DFT results

Compound  System  Theory  Remark  Mean energy of the Ge p level in the valence band (above the valence band edge) [eV]  Bottom of the Ge p level in the valence band (above the valence band edge) [eV]  Top of the Ge p level in the valence band (above the valence band edge) [eV]  Filling of the Ge p level in the valence band [%]  Share on Ge of the Ge p level in the valence band [%]
3C polytype of SiC (F-43m) with germanium substituting for 6.25% of the carbon at a dopant density of 3.0×10²¹ cm⁻³  neutral dopants arranged periodically, fixed undoped r2SCAN cell, without spin-orbit interaction  HSE06 on r2SCAN geometries  not checked against measurements  -0.57  -0.64  -0.45  100  29
4H-SiC (P63mc) with Ge on 2.08% of the C sites (1.0×10²¹ cm⁻³)  periodic array of neutral dopants, site beside 4 Si (quasi-cubic), at the undoped r2SCAN lattice, site symmetry 3m, no spin-orbit coupling  LAK on r2SCAN geometries  not checked against measurements; another form is close in energy, and other methods may prefer it  -0.28  -0.42  -0.13  100  27